Computed values

## methylated a-SiO2 slab modeling SiOCH, bearing 2.8 Si-CH3 groups and 1.4 OH groups per nm², reaction C6H15OSi* + H* → C6H16OSi at a full inhibitor layer of (tert-butyl)(dimethylamino)dimethylsilane (bound by SiMe2(tBu)(NMe2) + H* → SiC6H15* + C2H7N; 0.7 per nm²), 1.45 nm² supercell
r2SCAN+rVV10 results
remark: this method missed its lab check on layers' densities and losses; from a constrained structure, not a true saddle; one patch of a glass that a learned potential made; the products lie above the transition state; the saddle may be that of another motion; the slab may have a lower form
barrier height: 5.78 eV

## (2×1) Si(100) with F on every dimer atom, one each, etch step (*Ge)2SiF2 → the surface without it + SiF2(g) (SiF2 leaving; once the site has reacted with 1 F2; Ge in place of two of the site's Si neighbours), 1.18 nm² surface cell
rev-vdW-DF2//r2SCAN+rVV10 results
remark: r2SCAN+rVV10 missed its lab check on barriers; a higher saddle may lie on the way; the saddle covers only part of the step
barrier height: 2.04 eV
reverse barrier height referenced to the adsorbed products: 0.28 eV
overall energy barrier, desorption included (largest energy rise from any state to any later state): 2.21 eV